Simulation summary

SiHCH2CHCH2* → CH2CHCH2* + SiH* on Ni/Si-terminated NiSi(111) by harmonic transition-state theory on optB88-vdW//rev-vdW-DF2 (remark: the same calculation in rev-vdW-DF2 missed its lab check on barriers) → log10 of the reverse rate constant in s⁻¹ at 300 °C, per site at unit coverages -0.4
bare (001) face of TiSi2 in the C54 structure (Strukturbericht notation), tetrakis(dimethylamido)hafnium adsorbed on a full inhibitor layer of 3-hexyne (bound by hexyne → C6H9* + H*; 2.6 per nm²), in-plane cell area 1.57 nm² by optB88-vdW//r2SCAN+rVV10 (remark: not checked against measurements; the slab has a lower form) → ΔE_ads for the molecularly adsorbed state (negative = stable) -0.83 eV
gas-phase reaction Ga(CH3)3 + HI → Ga(CH3)2I + CH4 by transition-state theory with Eckart tunneling on PBE0-D3(BJ)//ωB97X-D3(BJ) (remark: the same calculation in ωB97M-V missed its lab check on rates) → log10 of the high-pressure-limit rate constant (cm³ molecule⁻¹ s⁻¹) at 100 °C -13.9, log10 of the high-pressure-limit rate constant (cm³ molecule⁻¹ s⁻¹) at 200 °C -13.7, log10 of the high-pressure-limit rate constant (cm³ molecule⁻¹ s⁻¹) at 300 °C -13.5, log10 of the high-pressure-limit rate constant (cm³ molecule⁻¹ s⁻¹) at 400 °C -13.4
gaseous In(OH2), name: aquaindium by binary-encounter-Bethe (BEB) theory on Hartree-Fock orbitals with an ωB97M-V threshold (remark: not checked against measurements) → electron collisional ionisation rate coefficient in a Maxwellian plasma with kT_e = 2 eV 3.9e-15 m³/s, electron collisional ionisation rate coefficient in a Maxwellian plasma with kT_e = 3 eV 1.2e-14 m³/s, electron collisional ionisation rate coefficient in a Maxwellian plasma with kT_e = 5 eV 3.6e-14 m³/s, electron collisional ionisation rate coefficient in a Maxwellian plasma with kT_e = 10 eV 9.8e-14 m³/s
amorphous gallium zinc oxide with an atomic Ga:Zn ratio of 1:1, Zn atom (bonded to 4 O at 1.89 to 2.05 Å) (the higher in coupling of 2 such), non-defective cell, melt-quench realization 1 by HSE06 on r2SCAN geometries (remark: such values missed their lab check; a learned potential made the glass) → ⁶⁷Zn quadrupole coupling C_Q (eQV_zz/h) 24.1 MHz
zeta-niobium pentoxide, H_i center by hybrid DFT (HSE06) (remark: a lower state may be missing; a further charge may be stable; not checked against measurements) → most positive stable charge state 1 e, q_min (lowest stable charge state) 0.00 e
a-C:H network whose H atomic fraction is 36% (represented by C96H54), one HCl molecule, bottleneck of one simulation cell, 24-membered C ring, centred 1.65 Å from the closest atom of the pristine glass, closest contact H···C 1.62 Å by r2SCAN+rVV10 (remark: not checked against measurements; the glass is a bond-switching model; for the intact gas, which may also react with the glass; a lower path may be missing) → permeation energy barrier ΔE_perm (top of the easiest pathway through the glass, with the free gas as zero) 1.67 eV, activation energy for diffusion, from the most stable site to the top of the easiest path through the glass 2.30 eV, zero-point contribution to the permeation barrier 0.06 eV
trigonal ditantalum nitride [P-31m], Ag impurity, Δμ_i ≤ 0 and vacancy E_f ≥ 0 as the only bounds on the rich limits, no limits from other compounds by optB86b-vdW on r2SCAN geometries (remark: not checked against measurements) → activation energy for interstitial diffusion at equilibrium under Ta-rich conditions, referenced to the most stable site 5.49 eV, activation energy for interstitial diffusion at equilibrium under N-rich conditions, referenced to the most stable site 7.04 eV
InGaZnO4 (amorphous, quench rate = 3 K/ps), Zn atom (bonded to 4 O; 2.68 Å from the defect) at an O vacancy (charge +2; the missing O was bonded to 3 In and 1 Zn; nearest metals In at 2.2 Å, In at 2.3 Å, In at 2.6 Å, Zn at 2.7 Å and Ga at 3.1 Å) by HSE06 on r2SCAN geometries (remark: such values missed their lab check; a learned potential made the glass) → ⁶⁷Zn quadrupole coupling C_Q (eQV_zz/h) -19.5 MHz
β-ZrF4(100) with one added ZrF4 unit, added Zr atom (originally bonded to 6 F) carrying 4 Cl (the surface has 4 F fewer), 1.54 nm² cell by r2SCAN+rVV10 (remark: a state may be metastable) → QTAIM charge of the Zr atom 2.49 e, total net charge on the ligands (Bader) -2.34 e, Δz(Zr), outward positive 1.03 Å, bond length from the Zr atom to its nearest bonded surface atom 2.20 Å, number of surface atoms still bonded to the Zr atom 2
reaction Ru(acac)3(g) + Al(CH3)3(g) + 1/2 H2(g) → RuAl(s) + Hacac(g) + 1/2 CH3CHCHC(CH3)O(g) + 3/2 CH3CCC(CH3)O(g) + 3/2 HCHO(g) + 3/2 CH4(g) + 1/2 H2O(g), Hacac: acetylacetone (enol), acac: acetylacetonate by r2SCAN+rVV10//rev-vdW-DF2 (remark: this method missed its lab check, putting depositions too far uphill) → E_elec(products) − E_elec(reactants) 2.94 eV, reaction free energy at 200 °C with each gas at 1 bar -0.39 eV, reaction free energy at 300 °C with each gas at 1 bar -1.04 eV, reaction free energy at 400 °C with each gas at 1 bar -1.68 eV
[OsO4](aq) + H2O ⇌ [OsO4(OH)]⁻(aq) + H⁺(aq) by ωB97M-V/C-PCM//B3LYP-D4 with no outer waters and a literature proton hydration energy (remark: the same calculation in ωB97M-V/SMD missed its lab check) → acid dissociation constant (pKa) at 25 °C 15.2
magnesium oxide, V_O center, most stable geometry for each charge state by DFT (r2SCAN) (remark: not checked against measurements) → (+/0) level relative to the valence band maximum 3.10 eV, rate of change with pressure of E_T − E_V for the (+1/0) level -3 meV/GPa, rate of change with pressure of E_C − E_T for the (+1/0) level 64 meV/GPa
complex formed between MoOF4 and Si(CH3)(OSiH3)3 in the gas phase before they react to yield MoO(CH3)F3 and SiF(OSiH3)3, singlet; second reactant: a molecular model of a methyl; surface modeled: a low-k organosilicate by ωB97X-D3(BJ) → length of the Mo–F bond that is cleaved in the reaction 1.86 Å, molybdenum-fluorine bond order from Mayer analysis for the bond that the reaction breaks 0.87, length of the Si–C bond that is cleaved in the reaction 1.83 Å, silicon-carbon bond order from Mayer analysis for the bond that the reaction breaks 1.26, Mo-C internuclear distance for the bond formed in going from reactants to products 3.94 Å, Mayer bond index of the Mo-C bond that the reaction creates 0.00
amorphous In-Ga-Zn-O (In:Ga:Zn = 4:1:1), In atom (bonded to 6 O at 2.15 to 2.25 Å), non-defective cell, melt-quench realization 4 by LAK on r2SCAN geometries (remark: such values missed their lab check, which had only other elements; a learned potential made the glass) → C_Q(¹¹⁵In) -140 MHz
alpha-quartz SiO2 [P3221], vacancy of O next to a vacancy of Si, charge -1, spin 1/2, about C1 symmetry, nucleus: Si with 4 O at 1.60 to 1.65 Å, 3.74 Å from the atom with the most spin by hybrid DFT (HSE06) (remark: the isotropic part lacks core polarization) → isotropic HFCC of ²⁹Si 9.78 MHz, b(²⁹Si) (A∥ = a + 2b) -3.28 MHz
CH3NHCH adsorbed on Mo(110) by r2SCAN+rVV10//rev-vdW-DF2 (remark: the same calculation in rev-vdW-DF2 missed its lab check) → E_form (ref. CH4(g), NH3(g), H2(g)) 1.11 eV
BCl3 adsorbed on freestanding monolayer h-BN, adsorbed without dissociation, 0.74/nm² by r2SCAN+rVV10 (remark: not checked against measurements) → binding energy to the surface (negative if bound) -0.36 eV
single oxygen atom on the (111) face of nickel by transition-state theory on r2SCAN+rVV10 with RPBE's prefactor (remark: this method missed its lab check on barriers) → hopping rate per path in the easiest direction at 25 °C 370 s⁻¹, hopping rate per path in the easiest direction at 100 °C 45000 s⁻¹, hopping rate per path in the easiest direction at 250 °C 1.1e+07 s⁻¹, hopping rate per path in the easiest direction at 400 °C 2.2e+08 s⁻¹
one Ar atom on free-standing pristine monolayer InSe by transition-state theory on r2SCAN+rVV10 (remark: not checked against measurements; rough, by a factor of ten or more; no tunnelling) → decadic logarithm of the sheet penetration rate (s⁻¹ per opening, from free gas at 1 bar, 25 °C) -78.4, log10 of the permeation rate prefactor (s⁻¹ per pore, from the gas phase at 1 bar, 25 °C) 5.4, decadic logarithm of the sheet penetration rate (s⁻¹ per opening, from free gas at 1 bar, 400 °C) -31.5, log10 of the permeation rate prefactor (s⁻¹ per pore, from the gas phase at 1 bar, 400 °C) 5.6
carbon–zirconium neutral-atom pair in isolation, spin treatment: unrestricted, state: lowest found by scalar-relativistic LDA (remark: unlike r2SCAN's) → number of unpaired electrons (n_α − n_β) at r = 0.35 Å 2, number of unpaired electrons (n_α − n_β) at r = 0.5 Å 2, number of unpaired electrons (n_α − n_β) at r = 0.6 Å 2, number of unpaired electrons (n_α − n_β) at r = 1 Å 0.00
clean InP (110), reaction Bi (adatom) + P (top layer) → Bi (top layer) + P (adatom) (an adatom's exchange into the top layer), in-plane supercell area 1.47 nm² by HSE06-D3(BJ)//r2SCAN+rVV10 (remark: not checked against measurements) → reaction energy ΔE 0.56 eV
gallium nitride, Fe_Ga center, most stable geometry for each charge state by HSEsol (remark: not checked against measurements) → lowest principal value of the force dipole tensor at defect charge q = 0 (positive when it dilates the crystal) 0.9 eV, second-largest principal component of the elastic dipole tensor for charge state 0 (positive if the defect expands the lattice) 1.3 eV, largest eigenvalue of the defect force-dipole tensor at charge 0 (positive when the defect expands the lattice) 1.3 eV
reaction Ir(Me-amd)* + O* → Ir(CH3NC(CH3)NCH2)* + OH* on Ir(111), Me-amd: N,N'-dimethylacetamidinate by harmonic transition-state theory on RPBE//rev-vdW-DF2 → log₁₀(k_1/s⁻¹), forward step, per site with θ = 1 for each adsorbed reactant, T = 200 °C -1.5, log₁₀(k_1/s⁻¹), forward step, per site with θ = 1 for each adsorbed reactant, T = 300 °C 1.0, log₁₀(k_1/s⁻¹), forward step, per site with θ = 1 for each adsorbed reactant, T = 400 °C 2.8, log10 of the reverse rate constant in s⁻¹ at 300 °C, per site at unit coverages 6.5